First-principles data

Q: What does r²SCAN+U give for a (010)-oriented BaMgMnF7 surface (space group #14) (top layer 2 F, then BaF, from the bulk band edges)?
A: The ionization energy is 6.2 eV.

Task: estimate the r2SCAN result for a (310)-oriented ZnBe3Se4 surface (space group #215) (top layer Zn (out of ZnBeSe2), then Se (out of Be2Se2), ZnBeSe (out of ZnBeSe2), BeSe2 (out of Be2Se2) and ZnBeSe2, from the bulk band edges).
Answer: ionization energy 5.3 eV

Q: What does HSE06 give for a (010)-oriented Ca3Ga2As4 surface (space group #58) (top layer Ca, then As, from the bulk band edges)?
A: The ionization energy is 3.1 eV.

Task: estimate the HSE06 result for the (10-11) surface of KPO2NH (space group R-3) (ending in O over KO, from the bulk band edges).
Answer: ionization energy 7.6 eV

Task: estimate the r²SCAN+U result for the (001) surface of La2MnVO6 (space group P21/c) (ending in La2O2 over 2 O, from the bulk band edges).
Answer: ionization energy 2.4 eV

Task: estimate the r²SCAN+rVV10 result for a (0001)-oriented ordered MoSe0.5S1.5 surface (space group #187) (top layer S, then Mo, S, S, Mo, S and Se, from the bulk band edges).
Answer: ionization energy 5.4 eV

Q: What does r²SCAN+U give for the (001) face of angelellite (Fe4O3(AsO4)2) (space group #2) (top layer O, then Fe, from the bulk band edges)?
A: The ionization energy is 7.0 eV.

Task: estimate the HSE06 result for the (100) face of tellurium tetrafluoride (TeF4) (space group #19) (top layer F, then F (out of TeF), F, Te (out of TeF), F and F, from the bulk band edges).
Answer: ionization energy 9.9 eV

Q: What does HSE06 give for a (014)-oriented PtSi3P2 surface (space group #1) (top layer PtSi2.5P1.5 (out of PtSi3P2), then PtSi3P2, from the bulk band edges)?
A: The ionization energy is 5.1 eV.

Q: What does HSE06 give for a (210)-oriented ordered GaAs0.75P0.25 surface (space group #215) (top layer half a plane of As, then 2 Ga, from the bulk band edges)?
A: The ionization energy is 5.1 eV.

Q: What does HSE06 give for a (001)-oriented C3H4KN7O surface (space group #4) (top layer H, then HNO, from the bulk band edges)?
A: The ionization energy is 7.1 eV.

Q: What does r2SCAN give for the (11-20) surface of Na2O2 (space group P-62m) (ending in 2 Na over Na and 6 O, from the bulk band edges)?
A: The ionization energy is 2.6 eV.

Task: estimate the HSE06 result for the (001) surface of LuWO4 (space group P2/c) (ending in half a plane of O over half a plane of O and O, from the bulk band edges).
Answer: ionization energy 5.1 eV

Task: estimate the r²SCAN+rVV10 result for a (130)-oriented BaLaAgS3 surface (space group #63) (top layer Ag, then BaS, from the bulk band edges).
Answer: ionization energy 4.6 eV

Q: What does HSE06 give for a (100)-oriented Mg2Sn2AsP3 surface (space group #5) (top layer half a plane of AsP, then MgSn, from the bulk band edges)?
A: The ionization energy is 5.8 eV.

Task: estimate the r2SCAN result for a (10-11)-oriented 9R-barium ruthenate surface (top layer half a plane of BaO, then Ba, from the bulk band edges).
Answer: ionization energy 2.9 eV

Task: estimate the r2SCAN result for the (010) surface of Bi3InMo2O12 (space group C2/c) (ending in 4 O over 2 Mo, Bi, 4 O (out of 6 O), 2 O (out of 6 O), 2 Bi, In and 2 O, from the bulk band edges).
Answer: ionization energy 8.6 eV

Q: What does r2SCAN give for a (100)-oriented Ag3FeF8 surface (space group #1) (top layer 4 F, then Ag2Fe, from the bulk band edges)?
A: The ionization energy is 8.3 eV.

Task: estimate the HSE06 result for the (100) surface of DyNiBi (space group F-43m) (ending in DyBi over Ni, from the bulk band edges) (remark: 4f levels left out).
Answer: ionization energy 3.4 eV

Q: What does HSE06 give for a (110)-oriented ordered Mg0.75Hg0.25Te surface (space group #215) (top layer Mg2Te2, then MgHgTe2, from the bulk band edges)?
A: The ionization energy is 6.0 eV.

Q: What does HSE06 give for the (100) surface of MnCrF4 (space group P21/c) (ending in F over Cr, from the bulk band edges)?
A: The ionization energy is 5.1 eV.

Task: estimate the HSE06 result for the (110) face of barium nickel fluoride (BaNiF4) (space group #36) (top layer F, then Ba, from the bulk band edges).
Answer: ionization energy 6.7 eV

Q: What does HSE06 give for the (100) surface of Ca2SiO3(OH)2 (space group Pbca) (ending in H over O, O (out of SiO), Si (out of SiO), Ca, O, OH and O, from the bulk band edges)?
A: The ionization energy is 7.0 eV.

Task: estimate the r2SCAN result for a (010)-oriented LiSr3IrO6 surface (space group #15) (top layer 2 Sr, then 2 O, from the bulk band edges).
Answer: ionization energy 2.5 eV

Q: What does HSE06 give for the (001) surface of β-HfMo2O8 (space group C2/c) (ending in O over O and O, from the bulk band edges)?
A: The ionization energy is 9.2 eV.

Q: What does HSE06 give for a (101)-oriented Ag2CdSnSe2S2 surface (space group #42) (top layer Se2S, then 2 Ag, from the bulk band edges)?
A: The ionization energy is 6.2 eV.

Q: What does HSE06 give for the (100) surface of La2SnO5 (space group Pnma) (ending in 2 O over LaSnO, from the bulk band edges)?
A: The ionization energy is 5.9 eV.

Task: estimate the HSE06 result for a (111)-oriented CsCl-type strontium sulphide surface (top layer half a plane of S, then Sr, from the bulk band edges).
Answer: ionization energy 4.8 eV

Q: What does r²SCAN+rVV10 give for a (001)-oriented C6H6CuN5 surface (space group #59) (top layer N, then 2 C, 2 N (out of N2H2), 2 H (out of N2H2), Cu, C2H4 and 2 N, from the bulk band edges)?
A: The ionization energy is 5.9 eV.

Q: What does r²SCAN+rVV10 give for the (40-1) surface of TiGeTe6 (space group C2/m) (ending in Te over half a plane of Te, Te, half a plane of Te and Te, from the bulk band edges)?
A: The ionization energy is 4.9 eV.

Task: estimate the HSE06 result for a (02-21)-oriented Cu3VSeS3 surface (space group #160) (top layer V, then 2 S, from the bulk band edges).
Answer: ionization energy 4.5 eV

Q: What does HSE06 give for the (001) surface of Cs2HgO2 (space group I4/mmm) (ending in Cs over O, from the bulk band edges)?
A: The ionization energy is 3.5 eV.